First-principles data

We ran r2SCAN + Boltzmann transport on LuPdIn in P-62m (remark: this method missed its lab check; the phonons aren't converged) and found that its phonon-limited resistivity at 673 K (along a) is 117 μΩ cm, its phonon-limited resistivity at 673 K (along c) is 55.1 μΩ cm and its phonon-limited resistivity at 673 K (averaged over directions) is 85.3 μΩ cm.